DFT results

We ran r2SCAN on HSE06 geometries on substitutional cadmium on the magnesium site in rock-salt magnesia (charge +1, spin 1/2, about D2h symmetry) and found that its net spin on all the Cd atoms is 0.12 electrons, its net spin on all the Mg atoms is -0.01 electrons and its net spin on all the O atoms is 0.89 electrons.
We ran PBEsol on HSE06 geometries on substitutional cadmium on the germanium site in rutile germanium oxide (space group No. 136) (charge -1, spin 1/2, about D2h symmetry) and found that its net spin on all the Cd atoms is 0.18 electrons, its net spin on all the Ge atoms is -0.01 electrons and its net spin on all the O atoms is 0.83 electrons.
We ran r2SCAN on HSE06 geometries on substitutional cadmium on the indium site in bixbyite indium sesquioxide (space group No. 206) (0 charge state, spin-1/2, at the In site with 6 O neighbors at an average distance of 2.19 Å, near-C2 symmetry) and found that its net spin on all the Cd atoms is 0.10 electrons, its net spin on all the In atoms is -0.02 electrons and its net spin on all the O atoms is 0.93 electrons.